Calculated properties

compound & symmetry & functional & result \\
\hline
ZrCo4Ge6 & No. 121 & r2SCAN & Zr magnetic moment 0.14 Bohr magnetons; Co magnetic moment 0.29 Bohr magnetons \\
NiCo5Te8 & F-43m & r2SCAN & Ni magnetic moment -0.15 Bohr magnetons \\
C16H28CoN2O8 & P-1 & r2SCAN+rVV10 & N magnetic moment 0.04 Bohr magnetons; Co magnetic moment 2.51 Bohr magnetons \\
Na3ScNp2Se6 & C2/m & r2SCAN+rVV10 & Sc magnetic moment 0.06 Bohr magnetons; Np magnetic moment 3.69 Bohr magnetons \\
NbV2Pt9 & No. 123 & r2SCAN & Nb magnetic moment 0.07 Bohr magnetons; V magnetic moment 1.86 Bohr magnetons \\
AgRu3O12 & R3c & r2SCAN & Ag magnetic moment -0.03 Bohr magnetons; Ru magnetic moment 0.13 Bohr magnetons \\
LaYCo4P4 & No. 123 & r2SCAN & Co magnetic moment 0.83 Bohr magnetons \\
ZnCrVO4 & No. 74 & r2SCAN+U & Cr magnetic moment 2.43 Bohr magnetons; V magnetic moment -1.51 Bohr magnetons \\
NiMn5Br12 & No. 12 & r2SCAN+U+rVV10 & Ni magnetic moment -1.64 Bohr magnetons \\
MgHfAu2 & P4/mmm & r2SCAN & Hf magnetic moment 0.34 Bohr magnetons \\
Cs3RbCr2Br9 & No. 164 & r2SCAN+U+rVV10 & Cr magnetic moment 3.26 Bohr magnetons \\
Rb2KTiCl6 & No. 71 & r2SCAN+U+rVV10 & Ti magnetic moment 0.83 Bohr magnetons \\
ZnNiFe4O8 & No. 160 & r2SCAN+U & Zn magnetic moment 0.03 Bohr magnetons; Ni magnetic moment -1.62 Bohr magnetons \\
CeCl2F4 & No. 10 & r2SCAN+rVV10 & Ce magnetic moment 0.08 Bohr magnetons \\
Ni2IrGa & No. 123 & r2SCAN & Ni magnetic moment 0.50 Bohr magnetons; Ir magnetic moment 0.16 Bohr magnetons \\
Ni2Pd9Cu & No. 123 & r2SCAN & Ni magnetic moment 1.18 Bohr magnetons \\